Computed values

VSi2 (space group P6222), P migration by the interstitial mechanism, on the way P takes a site of Si and pushes that atom out, in the fastest direction, along [001], under 1 bar of P2, as if the solution stayed dilute and no compound formed / RPBE + harmonic transition-state theory on rescaled r²SCAN geometries and vibrations (remark: not checked against measurements; one saddle of the network is mostly a move of host atoms, with an assumed prefactor; a lower path may have been missed) / base-10 logarithm of the permeability in atoms per meter per second at 100 °C -43.2 / base-10 logarithm of the permeability in atoms per meter per second at 400 °C -16.1 / base-10 logarithm of the permeability in atoms per meter per second at 800 °C -3.6
quartz (silicon dioxide) (space group P3221), Cu_i-Zr_Si associate, charge +2, spin 1/2, about C1 symmetry, nucleus: O with 2 Si at 1.62 to 1.65 Å, 2.62 Å from the atom with the most spin / r²SCAN on HSE06 geometries / nuclear quadrupole coupling constant of ¹⁷O -4.68 MHz / atomic spin population (Voronoi partitioning) 0.017 electrons
cubic cobalt (space group Fm-3m), under [111] uniaxial tensile stress / DFT (PBEsol) (remark: not checked against measurements; the functionals may not fail in the same way; in PBEsol an instability sets in before the peak) / ε_eng at peak tensile stress 25 %
surface reaction HCOOH* → COOH* + H* on the (0001) face of ruthenium at an initial methylcyclopentadienyl (MeCp) coverage of 1.9 nm⁻², in-plane cell area 1.59 nm² / optB88-vdW//rev-vdW-DF2 (remark: the same calculation in rev-vdW-DF2 missed its lab check on clean surfaces' barriers; any barrier to entering the layer is left out) / transition-state energy relative to the gas-phase reactant -0.53 eV
corundum (aluminum oxide), point defect Be_Al, charge +2, spin 3/2, about C3 symmetry, nucleus: O with 4 Al at 1.87 to 2.03 Å, 2.47 Å from the atom with the most spin, mean of 3 alike / r²SCAN on HSE06 geometries (remark: in a test radical the isotropic part was over 25% off the all-electron value) / isotropic ¹⁷O HFCC -8.73 MHz / anisotropic part b of the ¹⁷O hyperfine interaction (A∥ = a_iso + 2b) -9.11 MHz
single layer Si2SSe of SnS type (upper: Si and S, lower: Si and Se), after relaxation of an initially polar structure / DFT (PBEsol) (remark: not checked against measurements; another form is lower than the polar one) / armchair lattice parameter a_ac 4.323 Å / lattice period along the zigzag axis 3.528 Å / distance between the top and bottom atomic planes 2.38 Å / cation off-centering along the armchair direction 0.522 Å / out-of-plane electrostatic potential difference Δφ, vacuum above minus below -0.068 V
decomposition of surface-bound SiCl4 to surface-bound SiCl3 and Cl on Si-terminated IrSi(011) (b < a < c) bearing an F precoverage of 5.1 per nm², in-plane cell area 1.57 nm² / r²SCAN+rVV10//rev-vdW-DF2 (remark: the same calculation in rev-vdW-DF2 missed its lab check on clean surfaces' barriers; the barrier may be too high, as the path starts above the reactants' lowest state; the surface itself rearranges; the layer rearranges into a higher form than its reference, and a lower one may exist) / forward activation barrier from the adsorbed reactant 2.20 eV / transition-state energy relative to the gas-phase reactant 1.64 eV / change in transition-state energy from the clean surface, with both energies relative to the gas 1.35 eV
amorphous InGaO_x (In/Ga = 1/5), Ga atom (bonded to 4 O; 3.07 Å from the defect) at an O vacancy (charge +2; the missing O was bonded to 3 Ga; nearest metals Ga at 2.2 Å, Ga at 2.6 Å, Ga at 2.9 Å, Ga at 3.1 Å and Ga at 3.1 Å) / r2SCAN meta-GGA (remark: not checked against measurements; a learned potential made the glass; without the cell's charged background, about 0.2 eV higher per unit of positive charge; with the core hole its sign may differ) / initial-state Ga 1s core-level shift (CLS) from the mean Ga binding energy in the defect-free film 0.29 eV / initial-state Ga 1s core-level binding energy shift relative to the same atom in the defect-free structure 0.26 eV
aqueous conversion of [Cu(NO3)3(H2O)3]⁻ (octahedral, doublet, ligand bound by 3 O) to [Cu(NO3)3(H2O)]⁻ (square pyramidal, doublet, ligand bound by 4 O), balanced by liquid water; ligand, in any protonation state: nitrate / ωB97M-V/SMD//B3LYP-D4 with 12 explicit outer waters and a learned potential's vibrations (remark: not checked against measurements; unsure by about 10 kJ/mol) / change in standard Gibbs free energy at 25 °C 11.0 kJ mol⁻¹
HCl-adsorbed bixbyite In2O3(111) (6.8 HCl/nm², initially bare), reaction HCl(g) → HCl(surface, split or whole), surface area of 1.78 nm² per cell / RPBE//r²SCAN+rVV10 (remark: not checked against measurements; a rebuilt layer, which a real surface needn't reach) / average reaction energy from zero to this coverage -1.04 eV / average ΔE of reaction over the coverage range from 5.1 per nm² to the present coverage -1.28 eV
wz-AlN:Be,Si with 25% Be and 25% Si as percentages of all cation sites, σ = 0, Al24Be12Si12N48 SQS (one configuration), lowest path found for P reversal of 48 f.u., no constraint on the path / DFT (PBEsol) (remark: not checked against measurements) / ferroelectric switching barrier 86.6 meV per formula unit
F⁻-induced Ge-Si bond rupture with NH4⁺ present in the GeH3-SiH3 cluster model of SiGe in aqueous media, 3 additional explicit water molecules, 1 M preassociated etchant, direct pathway without adduct formation / ωB97M-V/C-PCM//B3LYP-D4 (remark: this method missed its lab check; no saddle was found, so a constrained structure stands in for it) / Gibbs free energy of the first transition state (Ge-F bond formation and Ge-Si bond cleavage) relative to the separated reactants at 25 °C 173.5 kJ mol⁻¹ / Gibbs free energy change ΔG on going from the separated reactants to the second TS (Ge–O bond formation) at 25 °C 173.2 kJ mol⁻¹